r2SCAN gives a (11-20)-oriented surface of AuK₅P₂ [R-3m, no. 166] (11.1 Å slab) (remark: doubtful: it includes the strain energy of another functional's geometry) a surface energy σ of 0.39 J/m^2. PBEsol gives a (110)-oriented surface of CaPd₅Sc₄ [P4/mmm, no. 123] (7.0 Å slab) a surface energy σ of 1.23 J/m^2. r2SCAN predicts that a (11-20)-oriented surface of CdMgTe₄Zn₂ [P3m1, no. 156] (8.8 Å slab) has a surface energy σ of 0.25 J/m^2. LDA gives a (11-20)-oriented surface of Bi₂O₆Zn [P-31m, no. 162] (10.9 Å slab) (remark: doubtful: it includes the strain energy of another functional's geometry) a surface energy σ of 1.04 J/m^2. SOGGA gives the (10-10) surface of NaLiNb2Se4 [P-3m1] (6.1 Å film) (remark: doubtful: it includes the strain energy of another functional's geometry) a surface energy σ of 1.20 J/m^2. optB88-vdW predicts that a (010)-oriented surface of AlSi₂Zr₂ [C2/c, no. 15] (7.8 Å slab) (remark: doubtful: it includes the strain energy of another functional's geometry) has a surface energy σ of 1.79 J/m^2. PET-OMat-S (machine-learned potential) predicts that a (11-20)-oriented surface of Ag₂Cu₇ [R-3, no. 148] (4.6 Å slab) has a surface energy σ of 1.29 J/m^2. vdW-DF2 gives a (110)-oriented surface of PtRu₂Ti₃ [P4/mmm, no. 123] (6.6 Å slab) (remark: doubtful: it includes the strain energy of another functional's geometry) a surface energy σ of 1.49 J/m^2. r2SCAN gives a (110)-oriented surface of AuLa₃S₆ [P-1, no. 2] (14.2 Å slab) (remark: doubtful: the cells may differ in a second way, such as a distortion that only some of them made, so their differences needn't come from the stated change) a surface energy σ of 0.59 J/m^2. MACE-MPA-0 (machine-learned potential) predicts that a (001)-oriented surface of Nb₂Ru [I4/mmm, no. 139] (4.8 Å slab) has a surface energy σ of 2.45 J/m^2. PET-OMat-S (machine-learned potential) predicts that a (110)-oriented surface of Hf₂N₅TiZr₂ [I4mm, no. 107] (9.0 Å slab) has a surface energy σ of 1.09 J/m^2. PBEsol predicts that the (001) surface of GeO2 [C2/m] (15.1 Å film) has a surface energy σ of 0.61 J/m^2. PET-OMAD-S (machine-learned potential) gives a (110)-oriented surface of Cu₂HgS₂Se₂Si [Fmm2, no. 42] (8.3 Å slab) a surface energy σ of 0.57 J/m^2. OFR2 predicts that a (100)-oriented surface of CaSr₅Zn₆ [Cmmm, no. 65] (8.0 Å slab) (remark: doubtful: it includes the strain energy of another functional's geometry) has a surface energy σ of 0.63 J/m^2. HSE06 gives the (11-20) surface of Sr2SbBr [R-3m] (7.1 Å film) a surface energy σ of 0.60 J/m^2. r2SCAN+D3(BJ)+SOC predicts that a (311)-oriented surface of L12 Al₃Yb (7.6 Å slab) (remark: doubtful: it includes the strain energy of another functional's geometry) has a surface energy σ of 1.66 J/m^2. r2SCAN predicts that a (001)-oriented surface of Co₆Mn₅Si [Immm, no. 71] (11.9 Å slab) has a surface energy σ of 2.69 J/m^2. SCAN+rVV10 predicts that a (10-11)-oriented surface of Au₃InSn₃ [R-3, no. 148] (13.1 Å slab) (remark: doubtful: it includes the strain energy of another functional's geometry) has a surface energy σ of 0.54 J/m^2. SOGGA predicts that a (100)-oriented surface of Pd₄PtTa₂ [C2/m, no. 12] (8.9 Å slab) (remark: doubtful: it includes the strain energy of another functional's geometry) has a surface energy σ of 2.52 J/m^2. HSE06 predicts that a (100)-oriented surface of S₂Sc₂Se [Immm, no. 71] (3.7 Å slab) has a surface energy σ of 0.74 J/m^2. HSE06 predicts that a (10-10)-oriented surface of Mo₃Sb₂V₃ [R32, no. 155] (8.1 Å slab) (remark: doubtful: it includes the strain energy of another functional's geometry) has a surface energy σ of 2.14 J/m^2. HSE06 predicts that a (001)-oriented surface of Pb₃SeSn₂Te₄ [I4/mmm, no. 139] (15.8 Å slab) has a surface energy σ of 0.19 J/m^2. PBEsol gives a (11-20)-oriented surface of Mg₂STe [R3m, no. 160] (8.5 Å slab) a surface energy σ of 0.36 J/m^2. HSE06 predicts that a (100)-oriented surface of AgCu₆ [Immm, no. 71] (6.6 Å slab) (remark: doubtful: it includes the strain energy of another functional's geometry) has a surface energy σ of 1.32 J/m^2.